Simulation summary

CuBS2 in I-42d | PBEsol, at 300 K with vibrations | vibrationally corrected PBEsol equilibrium volume at 300 K: 13.92 Å^3/atom
LuNaO$_{2}$ in R$\bar{3}$m | PBEsol, at 300 K with vibrations | vibrationally corrected PBEsol equilibrium volume at 300 K: 13.22 Å^3/atom
CuLi$_{3}$O$_{2}$ in Ibam | PBEsol, at 300 K with vibrations | vibrationally corrected PBEsol equilibrium volume at 300 K: 9.37 Å^3/atom
AgBS$_{2}$ in I$\bar{4}$2d | PBEsol, at 300 K with vibrations | vibrationally corrected PBEsol equilibrium volume at 300 K: 15.84 Å^3/atom
IrO$_{4}$Rh in P2$_{1}$/c | PBEsol, at 300 K with vibrations | vibrationally corrected PBEsol equilibrium volume at 300 K: 10.47 Å^3/atom
Cu2B2SeS3 in C2 | PBEsol, at 300 K with vibrations | vibrationally corrected PBEsol equilibrium volume at 300 K: 14.57 Å^3/atom
B$_{2}$C$_{2}$Mg in Pnnm | PBEsol, at 300 K with vibrations | vibrationally corrected PBEsol equilibrium volume at 300 K: 9.29 Å^3/atom
K6Po2Te in I4/mmm | PBEsol, at 300 K with vibrations | vibrationally corrected PBEsol equilibrium volume at 300 K: 47.43 Å^3/atom